First-principles data

amorphous Si₃N₄ with 4.3 NH₂ and 4.3 NH per 100 Å² of surface, reaction NH2* + PhCOOH → C7H5O2* + NH3 (PhCOOH = benzoic acid), 1.16 nm² cell, gas at 10 Pa
functional: transition-state theory on optB88-vdW//r2SCAN+rVV10
remark: r2SCAN+rVV10 missed its lab check on sticking probabilities; its edge-sharing tetrahedra may be unusually reactive; one patch of a glass that a learned potential made; the slab has a lower form
log10 of the net turnover frequency in s⁻¹ at 150 °C, neglecting competing reactions: 1.8
log10 of the net turnover frequency in s⁻¹ at 250 °C, neglecting competing reactions: 1.7
log10 of the net turnover frequency in s⁻¹ at 350 °C, neglecting competing reactions: 1.2
log10 of the net turnover frequency in s⁻¹ at 450 °C, neglecting competing reactions: 0.9

methylated amorphous SiO₂ with 2.8 × 10¹⁴ Si-CH₃/cm² and 1.4 × 10¹⁴ OH/cm² (SiOCH model), reaction [C4H9O3P]H* + RuCp2 → [C4H9O3P]Ru(C5H5)* + CpH (RuCp2 = bis(cyclopentadienyl)ruthenium) at a full inhibitor layer of butylphosphonic acid (bound by BuPO3H2 + OH* → PC4H10O3* + H2O; 0.7 per nm²), 1.45 nm² cell, gas at 10 Pa
functional: transition-state theory on HSE06-D3(BJ)//r2SCAN+rVV10
remark: not checked against measurements; one patch of a glass that a learned potential made; the slab may have a lower form; with estimated vibrations
log10 of the net turnover frequency in s⁻¹ at 150 °C, neglecting competing reactions: -18.7
log10 of the net turnover frequency in s⁻¹ at 250 °C, neglecting competing reactions: -15.2
log10 of the net turnover frequency in s⁻¹ at 350 °C, neglecting competing reactions: -12.8

clean Ru(0001), reaction SiH(NMe2)3 → Si(NMe2)3* + H* (SiH(NMe2)3 = tris(dimethylamino)silane) at a full inhibitor layer of aniline (bound by aniline → C6H6N* + ½ H2; 1.9 per nm²), 1.57 nm² cell, gas at 10 Pa
functional: transition-state theory on optB88-vdW//r2SCAN+rVV10
remark: not checked against measurements; assumes that the H is carried off; from a constrained structure, not a true saddle; with estimated vibrations
log10 of the net turnover frequency in s⁻¹ at 150 °C, neglecting competing reactions: 2.4
log10 of the net turnover frequency in s⁻¹ at 250 °C, neglecting competing reactions: 1.1
log10 of the net turnover frequency in s⁻¹ at 350 °C, neglecting competing reactions: 0.4

clean W(110), reaction HfCp(NMe2)3 → Hf(C5H5)(NMe2)2* + NMe2* (HfCp(NMe2)3 = (cyclopentadienyl)tris(dimethylamido)hafnium) at a full inhibitor layer of 3-hexyne (bound by hexyne → C6H9* + ½ H2; 3.4 per nm²), 1.48 nm² cell, gas at 10 Pa
functional: transition-state theory on r2SCAN+rVV10
remark: not checked against measurements; from a constrained structure, not a true saddle; the final products' energy is unknown; the inhibitors move aside, over an unknown barrier; with estimated vibrations
log10 of the net turnover frequency in s⁻¹ at 150 °C, neglecting competing reactions: -54.2
log10 of the net turnover frequency in s⁻¹ at 250 °C, neglecting competing reactions: -45.2
log10 of the net turnover frequency in s⁻¹ at 350 °C, neglecting competing reactions: -39.1

amorphous Al2O3 with 7.2 OH per nm², carrying the product of MoF6 → MoF5* + F* (with one of the surface's O pulled off it and onto the Mo in the product's settled form, so that the unit has no bond to the surface), reaction MoOF5* + H2 → MoHOF4* + HF, 1.11 nm² cell, gas at 10 Pa
functional: transition-state theory on rev-vdW-DF2//r2SCAN+rVV10
remark: not checked against measurements; one patch of a glass that a learned potential made; the precursor's own reaction is doubtful; the slab has a lower form
log10 of the net turnover frequency in s⁻¹ at 150 °C, neglecting competing reactions: -16.8
log10 of the net turnover frequency in s⁻¹ at 250 °C, neglecting competing reactions: -13.1
log10 of the net turnover frequency in s⁻¹ at 350 °C, neglecting competing reactions: -10.6
log10 of the net turnover frequency in s⁻¹ at 450 °C, neglecting competing reactions: -8.8

amorphous HfO2 with 6.7 OH per nm², reaction Hf(NMe2)4 → HfC8H24N4(H)* (in which the surface's O-H bond parts, with what it took from the surface in brackets; Hf(NMe2)4 = tetrakis(dimethylamido)hafnium) at a full inhibitor layer of 1,2,4-triazole (bound by triazole + OH* → C2H2N3* + H2O; 4.2 per nm²), 1.19 nm² cell, gas at 10 Pa
functional: transition-state theory on ωB97M-V//r2SCAN+rVV10
remark: not checked against measurements; one patch of a glass that a learned potential made; the product can fall back, so it assumes a further step that takes 1 s; with estimated vibrations
log10 of the net turnover frequency in s⁻¹ at 150 °C, neglecting competing reactions: 3.8
log10 of the net turnover frequency in s⁻¹ at 250 °C, neglecting competing reactions: -0.6
log10 of the net turnover frequency in s⁻¹ at 350 °C, neglecting competing reactions: -3.9

clean Mo(110), reaction MoOF4 → MoF4* + O* at a full inhibitor layer of aniline (bound by aniline → C6H6N* + ½ H2; 2.6 per nm²), 1.54 nm² cell, gas at 10 Pa
functional: transition-state theory on r2SCAN+rVV10
remark: not checked against measurements; an unconfirmed saddle; each molecule is taken to wait as the bound ion; the adsorbed precursor is ionized, so this holds only at about one per cell; the product can fall back, so it assumes a further step that takes 1 s; with estimated vibrations
log10 of the net turnover frequency in s⁻¹ at 250 °C, neglecting competing reactions: -3.7
log10 of the net turnover frequency in s⁻¹ at 400 °C, neglecting competing reactions: -3.2
log10 of the net turnover frequency in s⁻¹ at 550 °C, neglecting competing reactions: -4.3

OH-terminated amorphous TiO₂ (4.1 OH nm⁻²), reaction [C4H10O3P]H* + Hf(NMe2)4 → [C4H10O3P]Hf(NMe2)3* + HNMe2 (Hf(NMe2)4 = tetrakis(dimethylamido)hafnium) at a full inhibitor layer of butylphosphonic acid (bound by BuPO3H2 + OH* → PC4H10O3* + H2O; 3.4 per nm²), less one molecule per cell,, 1.46 nm² cell, gas at 10 Pa
functional: transition-state theory on r2SCAN+rVV10
remark: not checked against measurements; an upper limit; one patch of a glass that a learned potential made; the reference layer relaxed to a lower form; with estimated vibrations
log10 of the net turnover frequency in s⁻¹ at 150 °C, neglecting competing reactions: 4.1
log10 of the net turnover frequency in s⁻¹ at 250 °C, neglecting competing reactions: 4.1
log10 of the net turnover frequency in s⁻¹ at 350 °C, neglecting competing reactions: 4.0

clean TiN(100), reaction GaMe3 → GaMe2* + Me* (GaMe3 = trimethylgallium), 1.16 nm² cell, gas at 10 Pa
functional: transition-state theory on r2SCAN+rVV10
remark: this method missed its lab check on sticking probabilities; the product can fall back, so it assumes a further step that takes 1 s; the saddle may be that of another motion; with estimated vibrations
log10 of the net turnover frequency in s⁻¹ at 150 °C, neglecting competing reactions: -6.9
log10 of the net turnover frequency in s⁻¹ at 250 °C, neglecting competing reactions: -6.2
log10 of the net turnover frequency in s⁻¹ at 350 °C, neglecting competing reactions: -7.5
log10 of the net turnover frequency in s⁻¹ at 450 °C, neglecting competing reactions: -8.5